Computed values

1. AsIn3PSb in Pm, neutral antisite phosphorus on the indium sublattice (site 1 of 6), 24-atom supercell, referenced to the pure elements: PET-OMAD-S (machine-learned potential) E_form 1.49 eV
2. MoReS8W2 in Pmm2, neutral molybdenum self-interstitial, 24-atom supercell, referenced to the pure elements: rev-vdW-DF2 (remark: doubtful: it includes the strain energy of another functional's geometry) E_form 2.18 eV
3. HfSSe in P3m1, neutral Se vacancy (site 1 of 4), 36-atom cell, from the pure elements: optB88-vdW (remark: doubtful: it includes the strain energy of another functional's geometry) E_form 3.69 eV
4. Hf3Se8Ti in P2/m, neutral vacant hafnium site (site 3 of 3), 24-atom supercell, referenced to the pure elements: SevenNet-l3i5+D3(BJ) (machine-learned potential) E_form 6.94 eV
5. Al3NO3 in R-3m, neutral vacant aluminum site (next to 1 N and 3 O), 28-atom supercell, referenced to the pure elements: SCAN (remark: doubtful: it includes the strain energy of another functional's geometry) E_form 10.94 eV
6. molybdenum mononitride (MoN) in P6_3/mmc, neutral boron interstitial defect, in the molybdenum-rich limit, using a cell of 32 atoms: PET-MAD-S 1.6 (machine-learned potential) E_form 3.30 eV
7. AuGaAl in I-4m2, neutral Ga-on-Au antisite, under +4.5% of biaxial strain in the (001) plane, 24-atom cell, from the pure elements: PET-OMAD-S (machine-learned potential) E_form 1.07 eV
8. ZrSiTe in P4/nmm, neutral Te interstitial, 24-atom cell, from the pure elements: PBEsol E_form 4.32 eV
9. ScVSi2 in Pmn21, neutral Si vacancy (next to 4 Sc, 2 Si and 3 V), 32-atom cell, from the pure elements: PBE E_form 2.40 eV
10. PbSnSeTe in R3m, neutral Pb vacancy, 28-atom cell, from the pure elements: rev-vdW-DF2 E_form 1.88 eV
11. GeSi5N8 in I-4, neutral N vacancy (next to 1 Ge and 2 Si), 28-atom cell, from the pure elements: revPBE (remark: doubtful: it includes the strain energy of another functional's geometry) E_form 3.65 eV
12. MnTe in Cmc21, neutral N interstitial, 32-atom cell, Mn-rich: PET-OMat-S (machine-learned potential) (remark: doubtful) E_form 0.40 eV
13. MgBe3O4 in Cm, neutral Mg-on-Be antisite (site 3 of 3), 32-atom cell, from the pure elements: PBE E_form 0.63 eV
14. AgAl9CuIr in P4mm, neutral antisite iridium on the aluminum sublattice (next to 4 Ag and 8 Al), 24-atom supercell, referenced to the pure elements: PET-OMAD-S (machine-learned potential) E_form -1.84 eV
15. C5PbSi4 in I-4, neutral vacant silicon site, 30-atom supercell, referenced to the pure elements: PBE (remark: doubtful: it includes the strain energy of another functional's geometry) E_form 7.54 eV
16. Hf3N4Nb in Pm-3m, neutral vacant nitrogen site (next to 6 Hf), 32-atom supercell, referenced to the pure elements: RPBE (remark: doubtful: it includes the strain energy of another functional's geometry) E_form 3.06 eV
17. Ta2NbWAl12 in Pmmm, neutral Al vacancy (site 6 of 6), 32-atom cell, from the pure elements: r²SCAN (remark: doubtful: it includes the strain energy of another functional's geometry) E_form 2.14 eV
18. Ge6Si in C2/m, neutral vacant germanium site (site 5 of 6), in the germanium-rich limit, using a cell of 56 atoms: revPBE (remark: doubtful: it includes the strain energy of another functional's geometry) E_form 1.70 eV
19. AlGa2P3 in P-1, neutral aluminum self-interstitial, 24-atom supercell, referenced to the pure elements: r²SCAN (remark: doubtful: it includes the strain energy of another functional's geometry) E_form 2.13 eV
20. SiGe in Imm2, neutral Li interstitial, under -1.2% of biaxial strain in the (110) plane, 32-atom cell, Si-rich: PBEsol (remark: doubtful: it includes the strain energy of another functional's geometry) E_form 0.22 eV
21. SSeSn in Imma, neutral vacant sulfur site, 24-atom supercell, referenced to the pure elements: LDA (remark: doubtful: it includes the strain energy of another functional's geometry) E_form 1.58 eV
22. KBi2 in Fd-3m, neutral Bi vacancy, 24-atom cell, Bi-rich: LDA (remark: doubtful: it includes the strain energy of another functional's geometry) E_form 1.14 eV
23. rubidium hexabromoantimonate(IV) (Rb2SbBr6) in Fm-3m, neutral bromine self-interstitial, 36-atom supercell, referenced to the pure elements: PBEsol E_form 0.51 eV
24. Na2FeZnAs2 in P-4m2, neutral Fe vacancy, 24-atom cell, from the pure elements: PET-OMat-S (machine-learned potential) (remark: not the ground state) E_form -0.21 eV
25. Ge3N4 in I-43d, neutral Ge interstitial, 28-atom cell, Ge-rich: PBE (remark: doubtful: it includes the strain energy of another functional's geometry) E_form 7.96 eV
26. Mo2TaW in Fm-3m, neutral vacant molybdenum site, 32-atom supercell, referenced to the pure elements: r2SCAN+rVV10 (remark: doubtful: it includes the strain energy of another functional's geometry) E_form 3.83 eV
27. C2GaV in R3m, neutral antisite vanadium on the gallium sublattice, 28-atom supercell, referenced to the pure elements: PBE (remark: doubtful: it includes the strain energy of another functional's geometry) E_form -0.92 eV
28. CHf2N2Zr2 in R3m, neutral vacant hafnium site (6-fold site), 28-atom supercell, referenced to the pure elements: WC (remark: doubtful: it includes the strain energy of another functional's geometry) E_form 5.81 eV
29. YB4 in P4/mbm, neutral Y vacancy, 40-atom cell, Y-rich: rSCAN (remark: doubtful: it includes the strain energy of another functional's geometry) E_form 4.71 eV
30. Ge2Si5Sn in R3m, neutral silicon self-interstitial, 32-atom supercell, referenced to the pure elements: r²SCAN (remark: doubtful: it includes the strain energy of another functional's geometry) E_form 3.53 eV
31. TiNb2Mo4 in Cm, neutral Nb-on-Ti antisite, 28-atom cell, from the pure elements: PBEsol E_form -0.07 eV
32. WN in P3m1, neutral B interstitial, under +1% of biaxial strain in the (0001) plane, 36-atom cell, W-rich: PBE (remark: doubtful: it includes the strain energy of another functional's geometry) E_form 3.73 eV